First-principles data

Compound & Space group & Functional & Result \\
\hline
C22H19NOSe & P1, triclinic & HSE06+D3(BJ) & wavenumber of the lowest-lying optical phonon at the Brillouin zone centre (negative if imaginary) 43.60 cm⁻¹ \\
TiNbRh6In4 & Pmmm & SevenNet-l3i5 (machine-learned potential) & energy relative to the ordered I4/mmm structure -1.272 meV/atom \\